Calculated properties

Q: What does DFT (r2SCAN) give for AuGa2Zn in P2_1/m, no. 11?
A: The size of the Ga NMR quadrupolar coupling CQ is 10.1 MHz and the highest Ga NQR frequency is 5.36 MHz.

Task: estimate the r²SCAN+rVV10 result for Ba4CuIr2Zn in P-6m2, no. 187.
Answer: size of the Zn NMR quadrupolar coupling CQ 29.0 MHz and highest Zn NQR frequency 8.71 MHz

Task: estimate the r²SCAN+rVV10 result for AsBa2LiO in P2_1/m, no. 11.
Answer: size of the As NMR quadrupolar coupling CQ 26.7 MHz, highest As NQR frequency 14.8 MHz, electric field gradient Vzz at O -2.04 ×10²¹ V/m², asymmetry parameter of the electric field gradient at O 0.30, size of the O NMR quadrupolar coupling CQ 1.26 MHz and highest O NQR frequency 0.373 MHz

Q: What does r²SCAN+rVV10 give for Rb4OBrCl in Cmcm?
A: The size of the Br NMR quadrupolar coupling CQ is 22.4 MHz, the highest Br NQR frequency is 11.3 MHz, the electric field gradient Vzz at Cl is -1.15 ×10²¹ V/m², the asymmetry parameter of the electric field gradient at Cl is 0.19, the size of the Cl NMR quadrupolar coupling CQ is 2.26 MHz and the highest Cl NQR frequency is 1.14 MHz.

Task: estimate the DFT (r2SCAN) result for As2HfLa in R-3m, no. 166.
Answer: size of the Hf NMR quadrupolar coupling CQ 318 MHz, highest Hf NQR frequency 68.2 MHz, electric field gradient Vzz at As -0.95 ×10²¹ V/m², asymmetry parameter of the electric field gradient at As 0.00, size of the As NMR quadrupolar coupling CQ 7.15 MHz and highest As NQR frequency 3.58 MHz

Task: estimate the DFT (r2SCAN) result for BaO6V2 in C2/m, no. 12.
Answer: size of the V NMR quadrupolar coupling CQ 6.70 MHz and highest V NQR frequency 1.43 MHz

Q: What does DFT (r2SCAN) give for CoMn6Ni in P4/mmm, no. 123?
A: The size of the Ni NMR quadrupolar coupling CQ is 18.5 MHz and the highest Ni NQR frequency is 9.27 MHz.

Q: What does DFT (r2SCAN) give for Cu2O3 in R-3c, no. 167?
A: The size of the O NMR quadrupolar coupling CQ is 5.00 MHz and the highest O NQR frequency is 1.43 MHz.

Task: estimate the DFT (r2SCAN) result for AlCa2Pd3 in R-3m, no. 166.
Answer: size of the Pd NMR quadrupolar coupling CQ 180 MHz, highest Pd NQR frequency 49.6 MHz, electric field gradient Vzz at Al -2.21 ×10²¹ V/m², asymmetry parameter of the electric field gradient at Al 0.00, size of the Al NMR quadrupolar coupling CQ 7.83 MHz and highest Al NQR frequency 2.35 MHz

Task: estimate the r²SCAN+rVV10 result for Br6ILiNa2 in P1, no. 1.
Answer: size of the I NMR quadrupolar coupling CQ 2597 MHz and highest I NQR frequency 777 MHz

Task: estimate the r²SCAN+rVV10 result for Sn6AsSe3S2 in C2/m.
Answer: size of the S NMR quadrupolar coupling CQ 1.25 MHz and highest S NQR frequency 0.649 MHz

Q: What does DFT (r2SCAN) give for CsRbGeO2S in C2/m?
A: The size of the Rb NMR quadrupolar coupling CQ is 23.1 MHz, the highest Rb NQR frequency is 11.6 MHz, the electric field gradient Vzz at Ge is 11.9 ×10²¹ V/m², the asymmetry parameter of the electric field gradient at Ge is 0.84, the size of the Ge NMR quadrupolar coupling CQ is 56.3 MHz and the highest Ge NQR frequency is 8.82 MHz.

Q: What does DFT (r2SCAN) give for CaCo2N2 in I4/mcm, no. 140?
A: The size of the Co NMR quadrupolar coupling CQ is 33.4 MHz, the highest Co NQR frequency is 6.90 MHz, the electric field gradient Vzz at N is -3.34 ×10²¹ V/m², the asymmetry parameter of the electric field gradient at N is 0.68, the size of the N NMR quadrupolar coupling CQ is 1.65 MHz and the highest N NQR frequency is 1.52 MHz.

Task: estimate the DFT (r2SCAN) result for Au4Ga3MgSr2 in P-4m2, no. 115.
Answer: size of the Mg NMR quadrupolar coupling CQ 2.27 MHz and highest Mg NQR frequency 0.680 MHz

Task: estimate the DFT (r2SCAN) result for Ti2GaC MAX phase in P63/mmc.
Answer: size of the Ga NMR quadrupolar coupling CQ 65.3 MHz, highest Ga NQR frequency 32.7 MHz, electric field gradient Vzz at C 0.26 ×10²¹ V/m² and asymmetry parameter of the electric field gradient at C 0.00

Task: estimate the DFT (r2SCAN) result for Ag2F2SSeSr2 in P4mm, no. 99.
Answer: size of the S NMR quadrupolar coupling CQ 4.63 MHz, highest S NQR frequency 2.31 MHz, electric field gradient Vzz at F 0.40 ×10²¹ V/m² and asymmetry parameter of the electric field gradient at F 0.58

Q: What does r²SCAN+rVV10 give for Cl4HgKRb in P2_1/m, no. 11?
A: The size of the K NMR quadrupolar coupling CQ is 1.53 MHz and the highest K NQR frequency is 0.826 MHz.

Q: What does DFT (r2SCAN) give for B2Hf2Ru in P4/mbm, no. 127?
A: The size of the Ru NMR quadrupolar coupling CQ is 109 MHz, the highest Ru NQR frequency is 32.7 MHz, the electric field gradient Vzz at B is -0.29 ×10²¹ V/m², the asymmetry parameter of the electric field gradient at B is 0.58, the size of the B NMR quadrupolar coupling CQ is 0.281 MHz and the highest B NQR frequency is 0.148 MHz.

Task: estimate the DFT (r2SCAN) result for AgGdMg in P-62m, no. 189.
Answer: size of the Mg NMR quadrupolar coupling CQ 1.63 MHz and highest Mg NQR frequency 0.488 MHz

Task: estimate the DFT (r2SCAN) result for GeIn2PdSr in I4mm, no. 107.
Answer: size of the Pd NMR quadrupolar coupling CQ 79.2 MHz, highest Pd NQR frequency 23.8 MHz, electric field gradient Vzz at In 9.19 ×10²¹ V/m², asymmetry parameter of the electric field gradient at In 0.25, size of the In NMR quadrupolar coupling CQ 172 MHz and highest In NQR frequency 28.5 MHz

Q: What does DFT (r2SCAN) give for Ga2Ni3Zn2 in R-3m, no. 166?
A: The size of the Ga NMR quadrupolar coupling CQ is 31.6 MHz and the highest Ga NQR frequency is 15.8 MHz.

Task: estimate the DFT (r2SCAN) result for BiNi2Zr2 in P4/mbm, no. 127.
Answer: size of the Ni NMR quadrupolar coupling CQ 11.9 MHz, highest Ni NQR frequency 6.32 MHz, electric field gradient Vzz at Bi -16.0 ×10²¹ V/m², asymmetry parameter of the electric field gradient at Bi 0.00, size of the Bi NMR quadrupolar coupling CQ 164 MHz and highest Bi NQR frequency 27.3 MHz

Task: estimate the r²SCAN+U result for AlO3V in P-1, no. 2.
Answer: size of the V NMR quadrupolar coupling CQ 9.10 MHz and highest V NQR frequency 1.87 MHz

Q: What does r²SCAN+rVV10 give for BiCs3La2Se6 in C2/m, no. 12?
A: The size of the Bi NMR quadrupolar coupling CQ is 66.5 MHz and the highest Bi NQR frequency is 11.1 MHz.

Q: What does r²SCAN+rVV10 give for C14H18O12S2Zn in P-1, no. 2?
A: The size of the S NMR quadrupolar coupling CQ is 34.5 MHz and the highest S NQR frequency is 17.4 MHz.

Task: estimate the r²SCAN+U result for CuGaO4Pt in Imma, no. 74.
Answer: size of the Ga NMR quadrupolar coupling CQ 15.6 MHz and highest Ga NQR frequency 8.85 MHz

Q: What does DFT (r2SCAN) give for Fe2HfIn in Pmma, no. 51?
A: The size of the In NMR quadrupolar coupling CQ is 130 MHz and the highest In NQR frequency is 21.2 MHz.

Task: estimate the DFT (r2SCAN) result for Pd6InAl in P4/mmm.
Answer: size of the Al NMR quadrupolar coupling CQ 0.708 MHz and highest Al NQR frequency 0.212 MHz

Q: What does DFT (r2SCAN) give for Cu6ScTi2 in R-3m, no. 166?
A: The size of the Ti NMR quadrupolar coupling CQ is 14.9 MHz, the highest Ti NQR frequency is 3.19 MHz, the electric field gradient Vzz at Cu is 4.30 ×10²¹ V/m², the asymmetry parameter of the electric field gradient at Cu is 0.40, the size of the Cu NMR quadrupolar coupling CQ is 22.9 MHz and the highest Cu NQR frequency is 11.7 MHz.

Task: estimate the DFT (r2SCAN) result for CoCuIrS4 in Imma, no. 74.
Answer: size of the Co NMR quadrupolar coupling CQ 34.8 MHz and highest Co NQR frequency 7.39 MHz

Task: estimate the r²SCAN+U result for KSrFeCmO6 in F-43m.
Answer: size of the O NMR quadrupolar coupling CQ 6.79 MHz and highest O NQR frequency 2.01 MHz

Q: What does DFT (r2SCAN) give for Na2BiInO4 in P2/m?
A: The size of the In NMR quadrupolar coupling CQ is 96.9 MHz and the highest In NQR frequency is 16.1 MHz.